Calculated properties

Ta at the Σ5 symmetric tilt grain boundary on the (310) plane with [001] tilt axis in fcc Ir, Ir substitutional site, 1.8 Å off the boundary plane, 1 solute/0.94 nm²; DFT (r2SCAN) (remark: this method missed its lab check); ΔE<sub>seg</sub> (bulk Ir substitutional reference, negative = exothermic segregation) 0.23 eV
Mg at the coherent interface of Ir(111) with Ru(0001), one solute atom per 0.77 nm², matched at 1:1 surface cells, rotated by 0°, Ru strained by 0.5% and 0.5%; RPBE (remark: not checked against measurements; an idealized interface, with no sites tried inside the Ru); ΔE<sub>seg</sub> for the most stable segregation site, bulk Ir substitutional reference (negative = attractive) 0.02 eV